Computed values

r2SCAN+rVV10 with HSE06 band edges gives Sb2Te3 on SnS2 (remark: unreliable, as it has next to no gap) a conduction band offset ΔE_c (positive if lower in the bottom layer) of 0.279 eV.